Simulation summary

* YCu2Si2(100) surface in I4/mmm, d_slab = 7.9 Å: HSE06 (remark: doubtful: it includes the strain energy of another functional's geometry) surface energy γ 1.8 J m⁻²
* BaMgF4 in Cmcm, (010) surface, 14.4 Å film: PET-OMAD-S (machine-learned potential) surface energy γ 0.3 J m⁻²
* CoPtNiAl in R3m, (11-20) surface, 8.1 Å film: HSE06 (remark: doubtful: it includes the strain energy of another functional's geometry) surface energy γ 1.4 J m⁻²
* CdHgSe2 in Cm, (010) surface, 10.8 Å film: Stillinger-Weber (force field) surface energy γ 0.7 J m⁻²
* CdHgTe2 in Pnma, (001) surface, 12.0 Å film: PBEsol surface energy γ 0.3 J m⁻²
* BaNiO2(100) surface in Cmcm, d_slab = 14.1 Å: HSE06 (remark: doubtful: it includes the strain energy of another functional's geometry) surface energy γ 1.3 J m⁻²
* Hf2Co2Au in P4/mbm, (101) surface, 10.2 Å film: PET-OMat-S (machine-learned potential) surface energy γ 1.8 J m⁻²
* RhCo(100) surface in I41/amd, d_slab = 5.4 Å: LDA (remark: doubtful: it includes the strain energy of another functional's geometry) surface energy γ 3.4 J m⁻²
* Pb3SnS4(10-10) surface in R-3m, d_slab = 6.0 Å: HSE06 surface energy γ 0.3 J m⁻²
* ScAuAgGa in F-43m, (110) surface, 9.2 Å film: r2SCAN+SOC (remark: doubtful: it includes the strain energy of another functional's geometry) surface energy γ 1.0 J m⁻²
* ScZrBi in P4/nmm, (001) surface, 7.9 Å film: HSE06 (remark: doubtful: it includes the strain energy of another functional's geometry) surface energy γ 0.7 J m⁻²
* Cs2CuAuCl2Br4(100) surface in I4/mmm, d_slab = 11.2 Å: HSE06 surface energy γ 0.1 J m⁻²
* Y2CuO4 in Cmce, (110) surface, 4.9 Å film: HSE06 (remark: doubtful: it includes the strain energy of another functional's geometry) surface energy γ 1.7 J m⁻²
* Rb2CdSnTe4(100) surface in I-42m, d_slab = 13.1 Å: r2SCAN surface energy γ 0.2 J m⁻²
* HfTaSi in P4/nmm, (100) surface, 9.5 Å film: PET-MAD-S 1.6 (machine-learned potential) surface energy γ 2.5 J m⁻²
* MgMnP(100) surface in P4/nmm, d_slab = 3.7 Å: HSE06 (remark: doubtful: it includes the strain energy of another functional's geometry) surface energy γ 0.7 J m⁻²
* NiB4(11-20) surface in R-3m, d_slab = 10.1 Å: HSE06 (remark: doubtful: it includes the strain energy of another functional's geometry) surface energy γ 2.6 J m⁻²
* PrRuGe(100) surface in P4/nmm, d_slab = 4.2 Å: PBEsol+SOC surface energy γ 1.4 J m⁻²
* WAlO4 in P21/c, (010) surface, 6.8 Å film: HISS (remark: doubtful: it includes the strain energy of another functional's geometry) surface energy γ 1.1 J m⁻²
* RhCoZnSn(110) surface in F-43m, d_slab = 4.3 Å: HISS (remark: doubtful: it includes the strain energy of another functional's geometry) surface energy γ 1.2 J m⁻²
* SrN6 in Fddd, (010) surface, 11.5 Å film: LDA (remark: doubtful: it includes the strain energy of another functional's geometry) surface energy γ 0.4 J m⁻²
* AgH3NBr(010) surface in P21/m, d_slab = 5.9 Å: PBEsol surface energy γ 0.1 J m⁻²
* YRuSb2 in P4/nmm, (100) surface, 13.0 Å film: HSE06 (remark: doubtful: it includes the strain energy of another functional's geometry) surface energy γ 1.2 J m⁻²
* IrIn(010) surface in C2/m, d_slab = 4.4 Å: PET-MAD-S 1.6 (machine-learned potential) surface energy γ 1.2 J m⁻²
* ScCu4P2 in R-3m, (11-20) surface, 7.8 Å film: HSE06 (remark: doubtful: it includes the strain energy of another functional's geometry) surface energy γ 1.1 J m⁻²
* NaCuBrI in P3m1, (11-20) surface, 10.8 Å film: HSE06 surface energy γ 0.1 J m⁻²
* WPd4 in R-3m, (10-11) surface, 7.1 Å film: WC (remark: doubtful: it includes the strain energy of another functional's geometry) surface energy γ 2.3 J m⁻²
* V2Mo3(10-11) surface in R-3m, d_slab = 3.6 Å: PET-OMAD-S (machine-learned potential) surface energy γ 3.1 J m⁻²
* PdF3(10-10) surface in P321, d_slab = 6.3 Å: r2SCAN surface energy γ 0.4 J m⁻²
* CaLaCuGa in F-43m, (110) surface, 10.2 Å film: LDA (remark: doubtful: it includes the strain energy of another functional's geometry) surface energy γ 0.9 J m⁻²
* CaMg5Cu2(010) surface in Immm, d_slab = 12.3 Å: r2SCAN surface energy γ 0.8 J m⁻²
* CdSn4Te5(100) surface in I4/m, d_slab = 4.9 Å: HSE06 (remark: doubtful: it includes the strain energy of another functional's geometry) surface energy γ 0.3 J m⁻²